Computed values

At the HSE06 on r2SCAN+rVV10 geometries level, polar orthorhombic (Pca21) Hf$_{0.5}$Zr$_{0.5}$O$_{2}$ with La on 6.25% of the cation sites and compensating vacancies on 1.56% of the O sites ((111) film at +1% biaxial strain, one quasi-random Hf15Zr15La2O63 cell, uniform polarization reversal with the polar and spacer layers swapping roles) shows a calculated band gap (at the transition state) of 5.1 eV.